Task: estimate the SevenNet-l3i5 (machine-learned potential) result for CrBrI2 in Ama2 (remark: not the ground state; doubtful: it includes the strain energy of another functional's geometry).
Answer: formation energy -0.6 eV per atom